Simulation summary

BeY3CrS7 in P63, neutral Cu in an interstitial position, cell size N_atoms = 24 by PBEsol+DMFT (remark: not the ground state) → largest lasting magnetic moment of any d shell in the paramagnetic regime 3.457 μ_B, largest unscreened (instantaneous) d-shell local moment 3.639 μ_B
Mg3MoN3 in Cmcm, (001) surface, 4.4 Å film by PBEsol+DMFT → largest lasting magnetic moment of any d shell in the paramagnetic regime 0.194 μ_B, largest unscreened (instantaneous) d-shell local moment 1.728 μ_B
Y2ZrCo2 in Immm by PBEsol+DMFT → largest lasting magnetic moment of any d shell in the paramagnetic regime 0.119 μ_B, largest unscreened (instantaneous) d-shell local moment 1.427 μ_B, quasiparticle mass renormalisation 1.160
V3CoGaSe8 in R3m, P atom occupying a Se lattice site (next to 1 Ga and 3 V), substituted fraction x = 1/16 by PBEsol+DMFT → largest lasting magnetic moment of any d shell in the paramagnetic regime 0.852 μ_B, largest unscreened (instantaneous) d-shell local moment 1.959 μ_B
Li2Cu2TeO6 in C2/m, neutral Cu-site vacancy, cell size N_atoms = 33 by PBEsol+DMFT → largest lasting magnetic moment of any d shell in the paramagnetic regime 0.956 μ_B, largest unscreened (instantaneous) d-shell local moment 1.002 μ_B
MoVSe4 in P-3m1, Ga atom occupying a vanadium lattice site, substituted fraction x = 1/6 by PBEsol+DMFT → largest lasting magnetic moment of any d shell in the paramagnetic regime 0.693 μ_B, largest unscreened (instantaneous) d-shell local moment 1.907 μ_B
TiCo2Pt in P4/mmm, Au atom occupying a Pt lattice site, Au doping level: 25% by PBEsol+DMFT → largest lasting magnetic moment of any d shell in the paramagnetic regime 0.424 μ_B, largest unscreened (instantaneous) d-shell local moment 1.597 μ_B
Ni4In3Bi3 in Pm by PBEsol+DMFT → largest lasting magnetic moment of any d shell in the paramagnetic regime 0.071 μ_B, largest unscreened (instantaneous) d-shell local moment 0.956 μ_B
PtCo4Ni3 in Pmm2 by PBEsol+DMFT → largest lasting magnetic moment of any d shell in the paramagnetic regime 1.251 μ_B, largest unscreened (instantaneous) d-shell local moment 1.750 μ_B, quasiparticle mass renormalisation 2.728
PdPt3Te3Se5 in R3 by PBEsol+DMFT → largest lasting magnetic moment of any d shell in the paramagnetic regime 0.038 μ_B, largest unscreened (instantaneous) d-shell local moment 0.770 μ_B
(10-11) VNi6Ge6 surface in P6/mmm, thickness t = 3.8 Å by PBEsol+DMFT (remark: doubtful: the result may owe much to the strain of another method's geometry) → largest lasting magnetic moment of any d shell in the paramagnetic regime 3.025 μ_B, largest unscreened (instantaneous) d-shell local moment 3.263 μ_B
IrPt4Ni7 in P-3m1, Co atom occupying a Ni lattice site (site 1 of 4), Co doping level: 3.57% by PBEsol+DMFT → largest lasting magnetic moment of any d shell in the paramagnetic regime 1.639 μ_B, largest unscreened (instantaneous) d-shell local moment 1.935 μ_B
Na2Cu3Ge4O12 in P-1 by PBEsol+DMFT (remark: not the ground state) → largest lasting magnetic moment of any d shell in the paramagnetic regime 0.865 μ_B, largest unscreened (instantaneous) d-shell local moment 0.943 μ_B
HfFeNi4 in R3m by PBEsol+DMFT → largest lasting magnetic moment of any d shell in the paramagnetic regime 2.145 μ_B, largest unscreened (instantaneous) d-shell local moment 2.487 μ_B
double perovskite Sr2CoTeO6, Ni atom occupying a Co lattice site, substituted fraction x = 1/4 by PBEsol+DMFT → largest lasting magnetic moment of any d shell in the paramagnetic regime 2.833 μ_B, largest unscreened (instantaneous) d-shell local moment 2.863 μ_B
MnRh3Ga2 in P-3m1 by PBEsol+DMFT → largest lasting magnetic moment of any d shell in the paramagnetic regime 3.913 μ_B, largest unscreened (instantaneous) d-shell local moment 4.025 μ_B
(100) Ta3Nb2Fe surface in Cmmm, thickness t = 9.0 Å by PBEsol+DMFT → largest lasting magnetic moment of any d shell in the paramagnetic regime 0.768 μ_B, largest unscreened (instantaneous) d-shell local moment 2.008 μ_B, quasiparticle mass renormalisation 1.329
FeBi2O6 in P42/mnm by PBEsol+DMFT → largest lasting magnetic moment of any d shell in the paramagnetic regime 2.855 μ_B, largest unscreened (instantaneous) d-shell local moment 3.150 μ_B
LaRuSbO6 in P312, (11-20) surface, 5.3 Å film by PBEsol+DMFT → largest lasting magnetic moment of any d shell in the paramagnetic regime 1.311 μ_B, largest unscreened (instantaneous) d-shell local moment 1.967 μ_B
(101) Cr2Rh3Zn surface in P4/mmm, thickness t = 5.7 Å by PBEsol+DMFT → largest lasting magnetic moment of any d shell in the paramagnetic regime 4.264 μ_B, largest unscreened (instantaneous) d-shell local moment 4.367 μ_B
K2MnCl4Br2 in I4/mmm by PBEsol+DMFT → largest lasting magnetic moment of any d shell in the paramagnetic regime 3.301 μ_B, largest unscreened (instantaneous) d-shell local moment 3.509 μ_B
FeCr2S4 in C2/m by PBEsol+DMFT → largest lasting magnetic moment of any d shell in the paramagnetic regime 0.829 μ_B, largest unscreened (instantaneous) d-shell local moment 2.132 μ_B, quasiparticle mass renormalisation 1.882
TiCrAlC in P-6m2, neutral Al-site vacancy (next to 6 Al and 6 Cr), cell size N_atoms = 32 by PBEsol+DMFT → largest lasting magnetic moment of any d shell in the paramagnetic regime 0.491 μ_B, largest unscreened (instantaneous) d-shell local moment 2.031 μ_B
MgFeAlO4 in Imma, neutral Mg vacancy, 28-atom cell by PBEsol+DMFT → largest lasting magnetic moment of any d shell in the paramagnetic regime 4.693 μ_B, largest unscreened (instantaneous) d-shell local moment 4.722 μ_B